additional F atom in a-Ta2N, in one cell, at the highest saddle of the easiest endless path, with nearby atoms Ta 2.00, Ta 2.18, N 2.23, Ta 2.39, Ta 2.43 Å away, without zero-point energy / PBEsol on rescaled r²SCAN geometries (remark: not checked against measurements; for H in metallic glasses such barriers are mostly above the measured ones; a learned potential made the glass) / permeation activation energy (per atom, referenced to gas-phase F2): -0.75 eV / diffusion activation energy ED: 2.44 eV
gaseous SnH2Me2⁻, doublet, anion of: dihydridodimethyltin / ωB97X-D3(BJ) (remark: the ion is at best metastable) / Hirshfeld charge on Sn: -0.01 e / least positive Hirshfeld partial charge on a single terminal hydrogen at the tin center: -0.20 e / maximum Hirshfeld charge among terminal H ligands on the Sn center: -0.17 e / Hirshfeld charge q of the least positively charged methyl ligand: -0.34 e / highest signed partial charge on one Me ligand (Hirshfeld partitioning): -0.29 e / Hirshfeld spin population on the Sn atom: 0.52
the second transition state in the aqueous oxidation of the Si-Si bond of Si(OSiH3)(SiH3)2-SiH3 (a cluster model of silicon under its native oxide) by peracetic acid, 3 further explicit waters, etchant at 1 mol/L, multistep oxidation; at this point: Si-O forms, Si-Si breaks, O-O breaks and H transfer / B3LYP-D4/C-PCM / silicon–silicon separation along the bond to the leaving group: 2.423 angstrom / unsigned wavenumber of the imaginary mode: 426 cm-1
aqueous Si–Br bond cleavage in SiH3-Br by H2O with the assistance of HF, 1 M etchant, 3 more waters treated explicitly, associative channel / DLPNO-CCSD(T)/CBS//B3LYP-D4 plus ωB97M-V/SMD solvation (remark: this method missed its lab check) / ΔG of the reactant complex vs. separated reactants (25 °C): 31.8 kJ mol⁻¹ / ΔG(INT) vs. separated reactants (adduct, 25 °C): 23.2 kJ mol⁻¹ / ΔG(TS2, Si–Br cleavage + 2 H transfers) vs. separated reactants at 25 °C: 30.2 kJ mol⁻¹ / Gibbs free energy change from the separated reactants to the product complex at 25 °C: -1.3 kJ mol⁻¹
amorphous carbon-doped silicon oxide (SiCOH) with a methyl/Si molar ratio of unity (represented by Si22C22O33H66), reaction Si-CH3 + H2O → Si-OH + CH4 of one molecule with one Si-CH3 bond, mean of representative bonds, n = 3 / PBE0-D3(BJ) on r²SCAN+rVV10 geometries (remark: the same calculation in r2SCAN+rVV10 missed its lab check on reaction energies; the glass is a bond-switching model) / E(reacted glass) + E(gas-phase by-product) − E(pristine glass) − E(gas-phase reactant): -1.09 eV
ZrO2 (Pca2₁), biaxially strained (+2%) (101) film, monodomain state, direction 1 the long axis and direction 3 the polar axis, with P measured from fluorite / DFT-LDA (remark: not checked against measurements) / elastic modulus C44: 79 GPa / elastic modulus C55: 77 GPa / elastic modulus C66: 114 GPa
Ag on Ti's site in amorphous Ti42Si8N50, mean over sites / PBEsol on r²SCAN geometries (remark: not checked against measurements; a learned potential made the glass; some hops differ from the host atom's; other atoms move most in some hops; sites were chosen for an easy hop of the host's atom) / vacancy-hop activation energy relative to Ti self-diffusion (migration barrier difference minus binding energy): -0.66 eV
interstitially incorporated H close to where an amorphous HfO2 film meets a single layer of MoS2, within amorphous HfO2, 5.9 Å off interface 2, attached to 1 O in charge state q = +1, to 2 Hf in charge state q = -1 / HSE06+D3(BJ) (remark: one site in one model; shallow levels aren't counted) / charge state stable throughout the bandgap of single-layer MoS2: 1 e
amorphous InGaZnO4 quenched at 270 K/ps, O atom (neighbours Ga at 1.90 Å (which has 4 O), Zn at 1.97 Å (4 O), In at 2.24 Å (5 O), In at 2.28 Å (6 O)), quenched, defect-free, sample ID 8 / LAK ΔSCF on r²SCAN geometries (remark: not checked against measurements; a learned potential made the glass) / O 1s binding energy relative to the average for oxygen in the defect-free film: 0.71 eV
rutile TiO2 with 2 Ti replaced by Sn in a supercell of 8 formula units, single SQS, zero stress, space group P1, ideal rutile axes with a ≤ b / r²SCAN+rVV10 (remark: not checked against measurements) / length of lattice vector a: 4.630 angstrom / cell parameter along the b axis: 4.632 angstrom / cell parameter along the c axis: 3.017 angstrom / V_cell/Z: 32.34 Å³
reaction of the OH⁻ anion with Sc(OH)2(H2O)–NHSc(OH)2(H2O) (model compound for ScN) that cleaves the Sc–N linkage in water, 1 M etchant, +3 explicit H2O, hydrolytic cleavage / ωB97M-V/C-PCM//B3LYP-D4 (remark: this method missed its lab check; includes the metal's uptake of water; the metal may hold too few waters; forms with a further bridge, which can be much lower, were left out) / ΔG of the reactant complex vs. separated reactants (25 °C): -106.7 kJ mol⁻¹ / Gibbs energy of the transition state relative to the separated reactants (Sc-N breaks and H transfer, 25 °C): -60.6 kJ/mol / Gibbs free energy change from the separated reactants to the product complex at 25 °C: -134.4 kJ mol⁻¹
C15 Zn2Zr [Fd-3m] / RPBE//rev-vdW-DF2 (remark: not checked against measurements) / ΔfH at T = 298 K within the harmonic approximation: -0.287 eV atom⁻¹